Calculations on In substituting for Ir in Ti3IrO in I4/mcm (1 in 8) with SOGGA yield a density of states within about 0.4 eV of the Fermi level of 0.866 states/eV per atom.